DFT results

| Formula | Case | Method | Remark | Result |
|---|---|---|---|---|
| In-substituted wurtzite AlN (33.3% cation-site substitution) | (0001) film, 0% biaxial strain, one Al₃₂In₁₆N₄₈ SQS | DFT (LDA) | not checked against measurements | lattice parameter a 3.219 angstrom; lattice constant c 5.196 angstrom |
| amorphous hydrogenated silicon with 10 at.% hydrogen content (simulated as H₁₂Si₁₀₈) | one CO molecule | transition-state theory on r2SCAN on r2SCAN+rVV10 geometries | not checked against measurements; a learned potential made the glass; for the intact gas, which may also react with the glass; may be too low, as a cell with no path isn't counted; uncertain by an order of magnitude or more; a real film may be far more permeable; in some cells the gas is partly an ion, which semilocal DFT favours | log10 permeability in mol/(m s Pa) at 25 °C (dilute-gas limit, median of 2 cells) -52.1; log10 permeability in mol/(m s Pa) at 200 °C (dilute-gas limit, median of 2 cells) -38.6; log10 permeability in mol/(m s Pa) at 400 °C (dilute-gas limit, median of 2 cells) -31.7 |